Simulation summary

BiO₆PuRb₂ (space group Fm3̄m) by r2SCAN -> formation energy -2.06 eV per atom
KNb₂O₈Pa (space group P3̄m1) by r2SCAN -> formation energy -3.01 eV per atom
CaCl₆NaPu (space group P3̄1c) by r²SCAN+rVV10 -> formation energy -2.49 eV per atom
CuHfS₄Zr (space group Imma) by r2SCAN -> formation energy -1.53 eV per atom
Ga₂Sn₅Y₄ (space group P2/m) by r2SCAN -> formation energy -0.68 eV per atom
C₂₀H₁₄N₂ (space group P2₁) by r²SCAN+rVV10 -> formation energy 0.04 eV per atom
Cl₂La₂MgN₂ (space group I4/mmm) by r2SCAN -> formation energy -1.93 eV per atom
As₂La₂Mg (space group P4/mbm) by r²SCAN+rVV10 -> formation energy -1.34 eV per atom
Ba2CeNpO6 (space group Fm-3m) by r²SCAN+U -> formation energy -3.42 eV per atom
Ti4PdCu (space group Cmmm) by r2SCAN -> formation energy -0.28 eV per atom
Cu₄O₅Pt (space group P2/m) by r2SCAN -> formation energy -0.72 eV per atom
protactinium(IV) fluoride (space group P4̄2₁c) by r2SCAN -> formation energy -4.13 eV per atom
CaCs₄F₁₂Pb₃ (space group Im3̄m) by r2SCAN -> formation energy -2.95 eV per atom
F₄FrK (space group C2/c) by r2SCAN -> formation energy -1.99 eV per atom
ZrZn4 (space group Fm-3m) by r2SCAN -> formation energy -0.28 eV per atom
Br₆LaRb₃ (space group P2₁/c) by r²SCAN+rVV10 -> formation energy -2.11 eV per atom